Computed values

Crystal	Space group	System	Functional	Remark	Result
Mg$_{3}$PdGa$_{3}$Sn$_{2}$ intermetallic	P$\bar{6}$2m, No. 189	-	r2SCAN meta-GGA	-	density of states N(E) averaged over approximately E$_{F}$ ± 0.2 eV 0.267 states/eV per atom
Y3Te2Se2	C2/m	-	HSE06 hybrid DFT	-	density of states N(E) averaged over approximately E$_{F}$ ± 0.2 eV 0.237 states/eV per atom
VGe2	P6222	-	r2SCAN meta-GGA	doubtful: the average over energy may be far from the value at the Fermi level itself, and can even change the other way	density of states N(E) averaged over approximately E$_{F}$ ± 0.2 eV 0.577 states/eV per atom
palladium aluminum fluoride PdAlF$_{6}$	C2/m, No. 12	-	mTASK	doubtful: the average over energy may be far from the value at the Fermi level itself, and can even change the other way	density of states N(E) averaged over approximately E$_{F}$ ± 0.2 eV 0.678 states/eV per atom
VHf2SeS5	Cm	at 3 GPa	TM	-	density of states N(E) averaged over approximately E$_{F}$ ± 0.2 eV 0.411 states/eV per atom; spin polarisation near the Fermi level 90.83 %; largest on-site spin moment 1.174 Bohr magnetons
CsCl-type RuV	-	-	rev-vdW-DF2+SOC	-	density of states N(E) averaged over approximately E$_{F}$ ± 0.2 eV 1.693 states/eV per atom
NaAuF4	P4/mmm	-	r2SCAN+rVV10	-	density of states N(E) averaged over approximately E$_{F}$ ± 0.2 eV 0.157 states/eV per atom
GaCuSTe	R3m, No. 160	-	rev-vdW-DF2	-	density of states N(E) averaged over approximately E$_{F}$ ± 0.2 eV 0.229 states/eV per atom; Fermi velocity averaged over the Fermi surface 3.052 10⁵ m/s
titanium vanadium nitride TiVN$_{2}$	R$\bar{3}$m, No. 166	uniaxially strained by +2.4% along [11$\bar{2}$0]	DFT (PBEsol)	-	density of states N(E) averaged over approximately E$_{F}$ ± 0.2 eV 0.544 states/eV per atom; Fermi velocity averaged over the Fermi surface 4.601 10⁵ m/s; strain energy per atom 7.052 meV per atom; applied uniaxial stress (σ > 0 for tension) 10.31 GPa
Rh5GaP	P4/mmm	-	HSE06 hybrid DFT	-	density of states N(E) averaged over approximately E$_{F}$ ± 0.2 eV 0.406 states/eV per atom; polycrystalline shear modulus in the Voigt-Reuss-Hill approximation 97.24 GPa; Hill-averaged Young's modulus 257.9 GPa; elastic stiffness coefficient c$_{11}$ 348.2 GPa; elastic stiffness coefficient c$_{12}$ 185.7 GPa; elastic stiffness coefficient c$_{13}$ 202.1 GPa
gold silver telluride AuAg$_{2}$Te$_{2}$	C2/m, No. 12	-2.4% biaxial strain parallel to (010)	HSE06 hybrid DFT	-	density of states N(E) averaged over approximately E$_{F}$ ± 0.2 eV 0.125 states/eV per atom
LuCu$_{4}$ intermetallic	I4/m, No. 87	-	HSE03	-	density of states N(E) averaged over approximately E$_{F}$ ± 0.2 eV 0.288 states/eV per atom
lanthanum cobalt carbide LaCoC$_{2}$	P4/nmm, No. 129	-	DFT-LDA	-	density of states N(E) averaged over approximately E$_{F}$ ± 0.2 eV 0.278 states/eV per atom
magnesium lanthanum iridium germanide MgLaIrGe$_{2}$	I$\bar{4}$m2, No. 119	uniaxially strained by +3.6% along [001]	HSEsol	-	density of states N(E) averaged over approximately E$_{F}$ ± 0.2 eV 0.315 states/eV per atom; strain energy per atom 12.04 meV per atom; applied uniaxial stress (σ > 0 for tension) 5.446 GPa
Sc$_{3}$Au$_{2}$Zn$_{2}$In$_{2}$ intermetallic	Cm, No. 8	lattice parameters set to Sc$_{3}$Au$_{2}$Al$_{2}$Zn$_{2}$ values	r2SCAN+SOC	-	density of states N(E) averaged over approximately E$_{F}$ ± 0.2 eV 0.400 states/eV per atom
ordered Sn$_{2}$Ge$_{0.5}$Si$_{0.5}$C	Pm, No. 6	at a pressure of 2 GPa	r2SCAN meta-GGA	-	density of states N(E) averaged over approximately E$_{F}$ ± 0.2 eV 0.186 states/eV per atom
tetragonal Mo2B	I4/mcm	-	SG4	-	density of states N(E) averaged over approximately E$_{F}$ ± 0.2 eV 0.686 states/eV per atom
Hf2Nb2WC5	R3m	-	HSE06 hybrid DFT	-	density of states N(E) averaged over approximately E$_{F}$ ± 0.2 eV 0.201 states/eV per atom
Nb$_{5}$Ni intermetallic	P4/mmm, No. 123	-	rSCAN	-	density of states N(E) averaged over approximately E$_{F}$ ± 0.2 eV 1.149 states/eV per atom
Sc$_{2}$Ru$_{4}$GaTl intermetallic	P4/mmm, No. 123	-	r2SCAN meta-GGA	-	density of states N(E) averaged over approximately E$_{F}$ ± 0.2 eV 1.124 states/eV per atom
W$_{3}$Pb intermetallic	Pm$\bar{3}$n, No. 223	lattice parameters set to W$_{3}$Ge values	DFT (PBEsol)	-	density of states N(E) averaged over approximately E$_{F}$ ± 0.2 eV 0.513 states/eV per atom; polycrystalline shear modulus in the Voigt-Reuss-Hill approximation 144.5 GPa; Hill-averaged Young's modulus 387.4 GPa; elastic stiffness coefficient c$_{11}$ 698.3 GPa; elastic stiffness coefficient c$_{12}$ 258.5 GPa; elastic stiffness coefficient c$_{44}$ 108.4 GPa
SnNbS$_{2}$Se$_{2}$	C2/m, No. 12	+3% [010]/[001] shear strain	r2SCAN+D3(BJ)	-	density of states N(E) averaged over approximately E$_{F}$ ± 0.2 eV 0.419 states/eV per atom; strain energy per atom 2.861 meV per atom; shearing stress (τ) 1.296 GPa
iron gallium silicide Fe$_{5}$Ga$_{2}$Si	I4/mmm, No. 139	+1.5% biaxial strain parallel to (001)	r2SCAN-L	-	density of states N(E) averaged over approximately E$_{F}$ ± 0.2 eV 0.675 states/eV per atom; spin polarisation near the Fermi level 58.81 %; largest on-site spin moment 2.169 Bohr magnetons
CuAg$_{4}$ intermetallic	Immm, No. 71	-	HSE06 hybrid DFT	-	density of states N(E) averaged over approximately E$_{F}$ ± 0.2 eV 0.218 states/eV per atom
TiFe3Tl2	P4/mmm	-	DFT (PBEsol)	-	density of states N(E) averaged over approximately E$_{F}$ ± 0.2 eV 0.829 states/eV per atom; spin polarisation near the Fermi level -52.23 %; largest on-site spin moment 2.484 Bohr magnetons
ZrTaMo4	Cmmm	-	WC	-	density of states N(E) averaged over approximately E$_{F}$ ± 0.2 eV 0.537 states/eV per atom
ordered Mg$_{1.5}$Zn$_{0.5}$Au	Cmmm, No. 65	uniaxial strain ∥ [010]: -3%, transverse dimensions constant	r2SCAN meta-GGA	doubtful: the k-mesh, or the interpolation on it, may be too coarse	density of states N(E) averaged over approximately E$_{F}$ ± 0.2 eV 0.243 states/eV per atom
V3Mo2Cr4	P-3m1	-	DFT (PBEsol)	-	density of states N(E) averaged over approximately E$_{F}$ ± 0.2 eV 0.559 states/eV per atom
TaAl$_{8}$ intermetallic	I4/mmm, No. 139	-	optPBE-vdW	-	density of states N(E) averaged over approximately E$_{F}$ ± 0.2 eV 0.584 states/eV per atom
Co4Rh	I4/m	at 16 GPa	PBEsol+SOC	-	density of states N(E) averaged over approximately E$_{F}$ ± 0.2 eV 1.559 states/eV per atom; largest on-site spin moment 1.513 Bohr magnetons; largest magnitude of the atomic orbital moment μ$_{L}$ 0.064 Bohr magnetons
MgSc$_{4}$Co$_{5}$ intermetallic	P4/mmm, No. 123	lattice parameters set to MgV$_{4}$Co$_{5}$ values	DFT (PBEsol)	doubtful	density of states N(E) averaged over approximately E$_{F}$ ± 0.2 eV 0.351 states/eV per atom
vanadium iron boride VFe$_{2}$B$_{4}$	Immm, No. 71	-	DFT (PBEsol)	-	density of states N(E) averaged over approximately E$_{F}$ ± 0.2 eV 0.580 states/eV per atom; spin polarisation near the Fermi level -56.73 %; largest on-site spin moment 1.143 Bohr magnetons